{"formula": "tantalum cobalt telluride (TaCo2Te3)", "sg": "P2_1/m", "xc": "rev-vdW-DF2", "magnetic moment per atom [μ_B/atom]": 0.21}
{"formula": "intermetallic Co3Pt2Al", "sg": "P4/mmm", "xc": "EAM (force field)", "volume per atom [Å³ per atom]": 13.2}
{"formula": "HfAuIn", "sg": "P-6m2", "xc": "r2SCAN+rVV10", "DOS near EF (about ±0.2 eV) [states/eV per atom]": 0.492, "mean carrier speed at the Fermi energy [10⁵ m/s]": 5.317}
{"formula": "intermetallic Ba4Ca8AlPb3", "sg": "Cm", "xc": "r2SCAN", "mean nearest-neighbour (NN) distance of aluminum for a coordination number of 9 [Å]": 3.476, "mean nearest-neighbour (NN) distance of lead for a coordination number of 9 [Å]": 3.509}
{"formula": "HfTa2MoC4", "sg": "I-4m2", "case": "neutral Hf vacancy, 32-atom cell", "xc": "LDA", "DOS near EF (about ±0.4 eV) [states/eV per atom]": 0.263}
{"formula": "intermetallic Mg6CuGa", "sg": "Amm2", "case": "lithium replacing magnesium (site 2 of 4), 1/24 substitution", "xc": "r2SCAN", "remark": "doubtful: the cells may differ in a second way, such as a distortion that only some of them made, so their differences needn't come from the stated change", "lattice constant b [Å]": 6.461, "c-axis length [Å]": 10.07, "⟨dNN⟩ (dopant site, 12-fold coordination) [Å]": 3.037}
{"formula": "intermetallic Sr2ScPt4Zn3", "sg": "C222", "case": "aluminum replacing zinc (5-fold site), 1/9 substitution", "xc": "PET-MAD-S 1.6 (machine-learned potential)", "ΔE_sub [eV]": -0.81}
{"formula": "MgY2Sc", "sg": "P4mm", "xc": "r2SCAN", "volume per atom [Å³ per atom]": 28.5}
{"formula": "In2 S1 Te1", "sg": "R3m", "xc": "HSE06+D3", "a-axis length [Å]": 4.108, "c-axis length [Å]": 25.95, "volumetric mass density [g cm⁻³]": 5.113, "mean nearest-neighbor separation [Å]": 2.684, "avg. interlayer spacing [Å]": 8.650}
{"formula": "intermetallic TiSn2", "sg": "Fddd", "case": "(010)-oriented surface, t_film = 7.3 Å", "xc": "HSE06", "electron work function [eV]": 4.12}
{"formula": "intermetallic ScNiZn4", "sg": "Pmma", "case": "hafnium replacing scandium, 1/4 substitution", "xc": "AM05", "DOS near EF (about ±0.4 eV) [states/eV per atom]": 0.480}
{"formula": "CaMg5Sn6", "case": "(010) film, about 14 Å thick ({110} on the underlying tetragonal axes), with Ag for the outermost Mg", "xc": "HSE03", "remark": "doubtful", "electron work function [eV]": 4.27}
{"formula": "manganese palladium telluride (MnPdTe2)", "sg": "R3m", "case": "nanosheet, 2 layers thick", "xc": "r2SCAN+rVV10", "remark": "doubtful", "electron work function [eV]": 5.04}
{"formula": "H3 Li3 N2", "sg": "Pm", "case": "neutral vacant hydrogen site (site 1 of 2), calculated in a cell of 32 atoms", "xc": "PBEsol+SOC", "net μ_spin per cell [μ_B]": 1, "highest spin magnetic moment among all atomic sites [μ_B]": 0.487, "largest magnitude of the atomic orbital moment μL [μ_B]": 0.005}
{"formula": "intermetallic LaYNiCu", "sg": "Amm2", "case": "(010)-oriented surface, t_film = 3.8 Å", "xc": "PBEsol+DMFT", "highest long-lived on-site d-electron moment in the paramagnetic (PM) phase [μ_B]": 0.011, "maximum instantaneous local moment of a d shell [μ_B]": 1.004, "quasi-particle mass in units of the bare band mass": 1.029}
{"formula": "K1 La1 Se4 Si1", "sg": "P2_1", "case": "neutral vacant selenium site (site 1 of 4), calculated in a cell of 28 atoms", "xc": "HSE06", "average outward displacement of the defect's nearest neighbors [Å]": -0.205, "largest host-atom relaxation distance [Å]": 0.341}